rutile CrO2 (P42/mnm), element: Li / r2SCAN+U / mean binding energy of lithium in the interstices 3.00 eV atom⁻¹ / average Li intercalation voltage 3.00 V / ΔV/V_0 on Li insertion 16.7 % / lithium uptake in atoms per formula unit 1 / energy of the Li-filled structure relative to competing phases 102 meV/atom